PBEsol gives a Nb atom occupying a Cd lattice site in stannite Cu2CdSnS4 (space group I-42m, tetragonal) (1-in-4 replacement) a substitution energy of 0.43 eV. PET-OMat-S (machine-learned potential) predicts that a (11-20) slab of TiCuAl (space group P-6m2, hexagonal) (4.2 Å thin film) has a surface formation energy of 1.63 J/m². HSE06 gives a (10-11) slab of Y2Hf2Ir3 (space group R-3m, rhombohedral) (3.9 Å thin film) (remark: doubtful: it includes the strain energy of another functional's geometry) a surface formation energy of 1.87 J/m². r2SCAN+D3(BJ) predicts that a sheet of Pt3TeSe5 (space group R3) (2 layers) has an average nearest-neighbor distance ⟨d_NN⟩ of 2.528 angstrom, a z_max − z_min of the atomic positions of 8.212 angstrom and a mean interlayer spacing ⟨d⟩ of 5.440 angstrom. GW (G₀W₀@r2SCAN) gives LaCuS2 (space group R-3m, rhombohedral) a calculated electronic band gap of 3.16 eV. HSE06 predicts that Ag2CdSiS2Se2 (space group Fmm2) has a calculated max. energy gap near E_F of 1.565 eV and a calculated energy separation between the highest filled and lowest empty states of 1.565 eV. BEEF-vdW gives a (101) slab of TiPd3Zn2 (space group P4/mmm, tetragonal) (11.0 Å thin film) (remark: doubtful: it includes the strain energy of another functional's geometry) a surface formation energy of 1.54 J/m². rev-vdW-DF2 gives neutral interstitial H in CaLa2Ru (space group C2/m, monoclinic) (24 atoms per supercell) an electronic DOS in a window of about ±0.4 eV centered on the Fermi energy of 0.789 states/eV per atom. TASK predicts that an Y atom occupying an In lattice site in L12 Pt3In (with 25% yttrium) has an electronic DOS in a window of about ±0.4 eV centered on the Fermi energy of 0.616 states/eV per atom. r2SCAN predicts that Cs2ZnSnTe3Se (space group Cm, monoclinic) has an E_form of -0.84 eV atom⁻¹. PBEsol predicts that a (001) slab of HfB12 (space group Fm-3m, cubic) (7.3 Å thin film) has a calculated electronic band gap of 0.00 eV. PBEsol predicts that Ta4W4Mo3 (space group C2/m, monoclinic) (remark: without LO-TO splitting) has a highest optical phonon frequency at Γ of 234 cm-1. BEEF-vdW gives neutral antisite Hf on the Zr sublattice (site 3 of 3) in Hf3Zr3CN5 (space group Pmm2, orthorhombic) (24 atoms per supercell) an electronic DOS in a window of about ±0.4 eV centered on the Fermi energy of 0.278 states/eV per atom. PBEsol gives YSc4In2N7 (space group C2/m, monoclinic) an E_form of -1.37 eV atom⁻¹. r2SCAN predicts that a (100) slab of PtSi2 (space group Pnnm, orthorhombic) (11.3 Å thin film) has a work function φ of 4.91 eV. HSE03 predicts that the (001) surface of RbTiSe2 (space group C2/c) (11.0 Å film) has a net magnetic moment μ of 0.25 μB/atom. rev-vdW-DF2 gives InTeI (space group C2/m, monoclinic) a calculated max. energy gap near E_F of 1.054 eV and a calculated energy separation between the highest filled and lowest empty states of 1.054 eV. r2SCAN predicts that the neutral Pd vacancy (next to 8 Pd and 4 Pt) in Pt2Pd3 (space group I4/mmm, tetragonal) (25 atoms per supercell) has an average outward displacement of the defect's nearest neighbors of -0.054 angstrom and a greatest distance moved by any host atom of 0.074 angstrom. HSE06 predicts that PbClI (space group P4/nmm, tetragonal) has a calculated electronic band gap of 3.43 eV. LDA gives a (100) slab of MoCr4 (space group I4/m, tetragonal) (12.9 Å thin film) a work function φ of 4.62 eV. rev-vdW-DF2 gives a (11-20) slab of LaZrPd2Sb2 (space group P-3m1, trigonal) (9.1 Å thin film) a work function φ of 3.86 eV. PET-OMat-S (machine-learned potential) predicts that the neutral Nb vacancy (8-fold site) in Nb6WZn (space group I4/mmm, tetragonal) (32-atom supercell, elemental reference states) has an E_f of 2.44 eV. PBEsol predicts that a (11-20) slab of MgScCu2Ga2 (space group P-3m1, trigonal) (6.4 Å thin film) has an electronic DOS in a window of about ±0.2 eV centered on the Fermi energy of 0.659 states/eV per atom. GAM predicts that the (010) surface of V3W3Cr2 (space group Immm) (8.5 Å film) (remark: doubtful) has an electronic DOS in a window of about ±0.2 eV centered on the Fermi energy of 0.865 states/eV per atom. LDA predicts that a (010) slab of MgCdZn2Se4 (space group Cm, monoclinic) (10.3 Å thin film) has an ionization potential (IP) of 5.83 eV. r2SCAN gives La6In2N (space group Fm-3m, cubic) an a of 10.30 angstrom. PBEsol+SOC gives a Cd atom occupying an Al lattice site (site 2 of 2) in GaAl6P7 (space group R3, rhombohedral) (1-in-12 replacement) a calculated max. energy gap near E_F of 1.415 eV and a calculated energy separation between the highest filled and lowest empty states of 0.000 eV. r2SCAN predicts that Co2NiPt3Cu8 (space group C2) (remark: doubtful: it includes the strain energy of another functional's geometry) has an E_form of -0.02 eV atom⁻¹. r2SCAN gives SrMg4Ag2 (space group P4_2/mnm, tetragonal) an E_form of -0.21 eV atom⁻¹. PBEsol gives a Be atom occupying an Al lattice site (site 1 of 2) in In3Ga3Al2As8 (space group Cm, monoclinic) (1-in-6 replacement) an a of 7.098 angstrom, a b lattice parameter of 4.099 angstrom, a lattice constant c of 26.96 angstrom, an avg. dopant–NN distance (4 neighbors) of 2.315 angstrom and a volume change per atom of -1.315 %. r2SCAN gives MgMnIn4S8 (space group R3m, rhombohedral) (remark: not the ground state) a maximum local spin moment of 4.472 Bohr magnetons. vdW-DF-C09 predicts that a two-dimensional structure of NbBSe (space group R-3m, rhombohedral) (layer count 1) has an electronic DOS in a window of about ±0.2 eV centered on the Fermi energy of 0.241 states/eV per atom.